Computed values

rev-vdW-DF2//r²SCAN+rVV10 run on clean ruthenium (0001) surface, reaction [C5H5N]* + Ru(dmbd)(CO)3 → [C5H5N]Ru(dmbd)(CO)2* + CO (Ru(dmbd)(CO)3 = tricarbonyl(2,3-dimethylbutadiene)ruthenium) at a full inhibitor layer of pyridine (bound by pyridine → pyridine*; 2.5 per nm²), 1.57 nm² cell (remark: not checked against measurements; from a constrained structure, not a true saddle) finished: energy of the transition state with respect to the separated reactants = 1.06 eV, activation energy from the adsorbed state = 1.67 eV
r²SCAN + one-dimensional multiphonon theory with HSE06 coupling run on m-ZrO₂, Zr vacancy defect, net spin 1 μB at charge -3 and 0 μB at charge -4 (remark: one charge is never the lowest (negative U); the carrier changes its orbital on the way; the host also self-traps holes; from an extrapolated curve; near or past the s-wave limit, so it only shows fast capture; such values missed their lab check badly, and real capture can be far faster) finished: direct non-radiative multiphonon capture cross-section for holes at room temperature, defect initially in charge state -4 = 1e-13 cm²
LAK on r²SCAN geometries run on a-In–Ga–Zn–O with cation ratio In:Ga:Zn = 2:1:2, Ga atom (bonded to 4 O at 1.82 to 1.87 Å), defect-free, quenched sample 2 (remark: such values missed their lab check; a learned potential made the glass) finished: ⁷¹Ga NMR quadrupolar coupling parameter C_Q = 10.0 MHz
r²SCAN+rVV10//rev-vdW-DF2 run on NbI₃ in P6₃/mcm (remark: not checked against measurements; has imaginary modes; open d shells are described poorly without a U) finished: Gibbs energy of formation, harmonic approximation, 200 °C, I2 pressure 1 bar, from solid Nb = -0.590 eV atom⁻¹, Gibbs energy of formation, harmonic approximation, 300 °C, I2 pressure 1 bar, from solid Nb = -0.532 eV atom⁻¹, Gibbs energy of formation, harmonic approximation, 400 °C, I2 pressure 1 bar, from solid Nb = -0.476 eV atom⁻¹
RPBE//r²SCAN+rVV10 run on β-Si₃N₄(0001) surface with 6.0 NH₂/nm² and 6.0 NH/nm², reaction N-H* + SiHCl3 → N-SiHCl2* + HCl (first ligand exchange), 1.50 nm² cell (remark: r2SCAN+rVV10 missed its lab check on barriers; a lower path may exist) finished: ETS − E(separated reactants) = 0.75 eV, reverse activation energy from the adsorbed products = 0.31 eV
HSE06 on r²SCAN+rVV10 geometries run on a parallel bilayer of WS2 in AbA BcB stacking, at +1% biaxial strain, sites lettered from the bottom, anions in capitals (remark: not checked against measurements) finished: valence-band splitting Δv(K) between the two highest bands = 56 meV, site-averaged interlayer electrostatic potential difference φ_upper − φ_lower = -50.3 mV
hybrid DFT (HSE06) run on MgO in Fm3̄m, Co at an interstitial site (remark: a lower state may be missing; a charge may not be stable; this method missed its lab check) finished: lower end of the stable charge-state range = -1 e
transition-state theory on r²SCAN+rVV10 run on amorphous SiO₂ with 4.1×10¹⁴ OH/cm², reaction O-H* + Ru(EtCp)2 → O-Ru(EtCp)* + EtCpH (Ru(EtCp)2 = bis(ethylcyclopentadienyl)ruthenium) at a full inhibitor layer of 1,3-diisopropylimidazol-2-ylidene (bound by IiPr + H* → C9H17N2*; 0.7 per nm²), 1.45 nm² cell, gas at 10 Pa (remark: not checked against measurements; one patch of a glass that a learned potential made; the slab has a lower form; with estimated vibrations) finished: Ea(from adsorbed state, 250 °C) in the Arrhenius rate law = 1.74 eV, log10 of the pre-exponential factor for the reaction from the adsorbed state in s⁻¹ at 250 °C = 13.3, log10 of the rate constant from the adsorbed state in s⁻¹ at 250 °C = -3.4, log10(k_−1/s⁻¹) for the reverse step at 250 °C = 6.2, Arrhenius activation energy for desorption of the gaseous product at 250 °C = 1.78 eV, log10(A_des / s⁻¹) for the gaseous product at 250 °C = 15.5
PBEsol on rescaled r²SCAN geometries run on Au in Fm3̄m, freestanding (111) thin film (t = 0.71 nm), 3 atomic layers, 300 K, current along [1-21] (remark: not checked against measurements) finished: ballistic conductance per unit width at E − EF = -0.2 eV = 7.79 G₀/nm, ballistic conductance per unit width at E − EF = -0.1 eV = 8.20 G₀/nm, ballistic conductance per unit width at E − EF = +0.1 eV = 8.44 G₀/nm, ballistic conductance per unit width at E − EF = +0.2 eV = 8.38 G₀/nm
r²SCAN+rVV10 run on F/Ge(111), reaction H2(g) + F* → H* + HF(g) (exchange with a surface group; the two bonds swap partners) at a surface Ge atom, 1.25 nm² cell (remark: not checked against measurements; a state may be no true minimum) finished: E_rxn with the gaseous product still adsorbed, relative to the separated reactants = -0.18 eV, energy required to desorb the gaseous product = 0.32 eV
RPBE run on C at the coincidence-lattice interface between Rh(111) and Si-terminated 3C-SiC(111), one solute atom per 0.75 nm², matched at 4:3 surface cells, rotated by 30°, SiC strained by 0.7% and 0.7% (remark: the same calculation in r2SCAN missed its lab check; an idealized interface, with no sites tried inside the SiC; the conductor would break within itself first; includes a transfer of charge that parted faces wouldn't have) finished: change in Griffith work of interfacial separation per solute atom (Rice-Wang, negative if embrittling), solute on the SiC fracture surface = -0.02 eV
RPBE//rev-vdW-DF2 run on reaction H2* → 2 H* on Al-terminated θ-CuAl2(001) precovered with 8.2 CH3 per nm², 1.46 nm² cell (remark: the surface itself rearranges) finished: activation barrier relative to the adsorbed reactant = 1.13 eV, reverse activation energy relative to the separately adsorbed products = 1.14 eV, apparent activation barrier, referenced to the gas-phase reactant = 1.14 eV, ETS(covered) − ETS(clean), both relative to the gas phase = 0.40 eV
DFT (LDA) run on Sn-doped t-ZrO₂ (P42/nmc) with 3.12% cation substitution and 1.56% of O sites vacant, the vacancies left uncompensated, stress-free, one quasi-random Zr31SnO63 cell (remark: not checked against measurements) finished: pseudocubic short-axis length = 5.035 Å, intermediate-length cell edge in the pseudocubic setting = 5.035 Å, largest of the three pseudocubic cell lengths = 5.113 Å
optB88-vdW//r²SCAN+rVV10 run on clean copper (111) surface, reaction Ru(tmm)(CO)3 → Ru(tmm)(CO)2* + CO* (Ru(tmm)(CO)3 = tricarbonyl(trimethylenemethane)ruthenium) at a full inhibitor layer of hexafluoroacetylacetone (enol) (bound by Hhfac → C5HO2F6* + ½ H2; 2.7 per nm²), less one molecule per cell,, 1.48 nm² cell (remark: not checked against measurements; the inhibitors move aside, over an unknown barrier) finished: energy of the transition state with respect to the separated reactants = -0.27 eV, activation energy from the adsorbed state = 0.44 eV, change in transition-state energy due to the inhibitor (inhibited − uninhibited, most favorable site on each) = -0.23 eV, reaction energy before product desorption, relative to the separated reactants = -1.03 eV
DFT-PBEsol run on otherwise hydrogen-saturated 2×1 silicon (001) surface, band of the bend of GeH bonded to Ge and two Si (the higher in wavenumber of 2 such; one mode per cell) at the reacting site after the step H2O(g) → OH* + H* (at the two atoms of one dimer (bare Ge and bare Ge)), 2.4 nm² cell (remark: the product may have lower forms) finished: harmonic frequency ω = 541 cm^-1
rev-vdW-DF2 run on substitutional Ag at a site 4.6 Å below the Ta(110) surface finished: height h of Ag above the top atoms of the bare surface = -4.58 Å, deviation of the silver atom from the regular lattice position = 0.00 Å, Ag–Ta nearest-neighbour distance = 2.91 Å, Ag Bader charge = -0.94 e, greatest distance moved by a host atom = 0.05 Å
r²SCAN on HSE06 geometries run on zinc-blende SiGe in F4̄3m, C at an interstitial site, an ordered alloy, charge +1, spin 1/2, about C2v symmetry, nucleus: Si with 1 C at 1.84 Å and 3 Ge at 2.38 to 2.52 Å, 1.84 Å from the atom with the most spin, mean of 2 alike (remark: sensitive to the k-mesh) finished: net unpaired spin inside the atomic Voronoi polyhedron = 0.004 electrons
PBEsol + Boltzmann transport run on Li2PdAl in F-43m (remark: the same calculation in r2SCAN missed its lab check) finished: EMFP at 295 K (ρλ product / phonon-limited resistivity) = 11.3 nm, λe (current-weighted, T = 295 K) = 12.0 nm
PBE0-D3(BJ) run on gas-phase reaction Zn(acac)2(OMe2) → Zn(acac)2 + Me2O, acac: acetylacetonato (remark: not checked against measurements; a ligand is only loosely held) finished: bond dissociation enthalpy at 298 K = 18.5 kJ mol⁻¹, molar reaction entropy Δ_rS_m at 298 K and 1 bar = 145 J/(mol K)
rev-vdW-DF2//r²SCAN+rVV10 run on BCl₃ adsorbed on the clean β-Ga₂O₃(010) surface, coverage 0.73 per nm², reacted: split into BCl2 (on Ga and O) and Cl (on Ga), 1 B-Cl bond opened (remark: not checked against measurements; the surface is metastable, as it has a lower form; other products may be lower) finished: reactive adsorption energy relative to the gas-phase molecule (negative = exothermic) = -3.73 eV
r²SCAN+rVV10 run on AlN(0001), with NH2 on three in four of the top Al atoms and NH3 on the rest, after adsorbing 1.0 HF per nm², reaction HF(g) → HF(surface, split or whole), 1.00 nm² cell (remark: not checked against measurements; the polar slab has an unscreened field) finished: mean ΔE_rxn from zero up to this coverage = -1.89 eV
r²SCAN+rVV10 run on pristine NiSi(010) in the Pnma setting with b as the smallest lattice parameter, N atom (bonded to 2 C and Si, and to Si of the surface) of intact adsorbed SiH(NMe2)3, coverage 0.89 per nm² (remark: the thin slab distorts; the surface is metastable, as it has a lower form; at best metastable, as a reacted form is lower) finished: minimum N–C bond length = 1.48 Å, largest bond length d(N–C) = 1.49 Å, nitrogen–silicon bond length = 1.95 Å, d(N–Si_surf) = 1.92 Å, height relative to the topmost heavy atom of the surface before adsorption = 2.0 Å
r²SCAN+rVV10 run on a free-standing (112) film of 8 cation layers cut from tetragonal (P42/nmc) Hf0.5Zr0.5O2, indexed on a 3.6 × 3.6 × 5.2 Å cell, Hf and Zr in alternate planes, at +3% biaxial strain, bare (remark: not checked against measurements; it may have no barrier to the lower form; only metastable; the k-mesh can miss a band edge) finished: average bulk-based EA of the two surfaces = 2.40 eV
LAK on r²SCAN geometries run on amorphous InGaZnO4, O atom (bonded to 1 In, 1 Ga and 2 Zn; 3.91 Å from the defect) at interstitial H (charge -1; as a hydroxyl; nearest metals Ga at 2.4 Å, Ga at 2.5 Å, Zn at 2.8 Å, Ga at 2.9 Å and Ga at 3.1 Å) (remark: such values missed their lab check; a learned potential made the glass; metals trap two of the electrons, and in HSE06 such forms are almost never as stable as charge +1) finished: ¹⁷O QCC (C_Q) = 3.54 MHz
ωB97M-V//ωB97X-D3(BJ) run on gas-phase DI channel e⁻ + PO₂Cl → 2e⁻ + PO₂⁺ + Cl (remark: not checked against measurements) finished: thermodynamic energy threshold E_thr at 0 K = 14.30 eV
detailed balance with unit sticking on RPBE//rev-vdW-DF2 run on CO* on Si-terminated TiSi₂(021) (C49 phase, cell with a < c < b) (remark: the same calculation in rev-vdW-DF2 missed its lab check on binding energies) finished: log10 of the desorption rate constant in s⁻¹ at 200 °C = 9.1, log10 of the desorption rate constant in s⁻¹ at 300 °C = 10.2, log10 of the desorption rate constant in s⁻¹ at 400 °C = 11.0
DFT (r2SCAN) run on 3C-SiC in F-43m, Be on Si's site, in its lowest form at each charge (remark: not checked against measurements) finished: isotropic elastic dipole in charge state -2 with the Fermi level at the VBM (positive for lattice expansion) = -0.6 eV
RPBE//rev-vdW-DF2 run on reaction Rh(acac)(CO)2* → Rh(CH3C(O)CHC(CH2)O)(CO)2* + H* on Rh(111) precovered with 1.3 acac per nm², 1.57 nm² cell, acac: acetylacetonate finished: activation barrier relative to the adsorbed reactant = 0.63 eV, apparent activation barrier, referenced to the gas-phase reactant = 0.41 eV, ETS(covered) − ETS(clean), both relative to the gas phase = 0.66 eV
r²SCAN with spin–orbit coupling + Boltzmann transport with a constant mean free path run on SrIrIn4 in Pmma, r2SCAN structure, axes b < c < a (remark: the same calculation in r2SCAN missed its lab check) finished: apparent carrier concentration from the magnitude of the mean Hall coefficient at 295 K = 0.998 ×10²² cm⁻³, Hall mobility per nm of mean free path at 295 K = 1.94 cm²/(V s)
ωB97M-V/SMD//B3LYP-D4 with no outer waters run on [CrO₂F₂(OH)]⁻(aq), trigonal bipyramidal, singlet finished: smallest Wiberg bond order among the Cr–F bonds = 0.47, maximum Cr–F Wiberg bond index = 0.52, Cr–O(oxo) WBI = 1.82, WBO(Cr–OH) = 0.67
r²SCAN-D4//ωB97X-D3(BJ) run on gas-phase DI channel e⁻ + TiClI → 2e⁻ + TiCl⁺ + I (remark: not checked against measurements) finished: thermodynamic energy threshold E_thr at 0 K = 10.75 eV
LAK + a wind-force scattering model run on Al3Ti in I4/mmm, jump of one host Ti atom into a neighboring Ti vacancy, 3.83 Å jump with fractional vector 0, -1, 0, D022 structure (remark: the same calculation in r2SCAN missed its lab check; another atom leaves its site on the way; its sign is often wrong in transition metals) finished: electron-wind coefficient K = Z*_wind ρ for current along the jump (negative for a push along the electron flow) = -659 μΩ-cm